Computed values

double perovskite TaLa2NaO6 by r²SCAN (remark: doubtful) → hole conductivity effective mass (directional harmonic mean) 3.184 m_0
Ga6Al2Se5S3 (P3m1), +3% biaxial strain in the (0001) plane, other dimensions held by rev-vdW-DF2 → hole conductivity effective mass (directional harmonic mean) 0.340 m_0, strain energy 14.60 meV per atom, mean in-plane stress σ_∥ (positive = tensile) 3.215 GPa